PBEsol gives a substitutional In impurity at the Ge site (site 1 of 3) in a sheet of Ge₄SSe₃ (on 1 of 16 sublattice sites) (remark: doubtful) a net magnetic moment of the simulation cell (spin only) of 0.500 μ_B and a largest atomic spin magnetic moment of 0.070 μ_B.
HSE06 predicts that a neutral Zn vacancy defect (site 2 of 2) in monoclinic Mg₃Zn₄O₇ [C2/m, No. 12] (28-site supercell) has a net magnetic moment of the simulation cell (spin only) of 2 μ_B.
r2SCAN+D4 predicts that a neutral Al vacancy defect in tetragonal Sr₃AlO₄H [I4/mcm, No. 140] (36-site supercell) has a net magnetic moment of the simulation cell (spin only) of 3 μ_B and a largest atomic spin magnetic moment of 0.721 μ_B.
PBEsol predicts that a neutral Li-on-Mn antisite in orthorhombic lithium manganese dioxide [Fddd, No. 70] (32-site supercell) has a net magnetic moment of the simulation cell (spin only) of 4 μ_B and a largest atomic spin magnetic moment of 3.170 μ_B.
r2SCAN+rVV10 predicts that Ge substituting for Bi in a sheet of SrBiSe2F (1 in 4) (remark: doubtful) has a net magnetic moment of the simulation cell (spin only) of 0.125 μ_B and a largest atomic spin magnetic moment of 0.028 μ_B.
PBEsol predicts that Au substituting for Ni (4-fold site) in NiTeO2 [P1] (1 in 8) has a net magnetic moment of the simulation cell (spin only) of 1 μ_B and a largest atomic spin magnetic moment of 1.244 μ_B.
r2SCAN+D3(BJ) gives a neutral F interstitial in orthorhombic CsSc₂F₇ [Cmmm, No. 65] (30-site supercell) a net magnetic moment of the simulation cell (spin only) of 1 μ_B and a largest atomic spin magnetic moment of 0.489 μ_B.
rVV10 predicts that a neutral Mo-on-Te antisite (site 2 of 4) in hexagonal molybdenum(IV) telluride [P6̄m2, No. 187] (48-site supercell) (remark: doubtful) has a net magnetic moment of the simulation cell (spin only) of 0.089 μ_B and a largest atomic spin magnetic moment of 0.031 μ_B.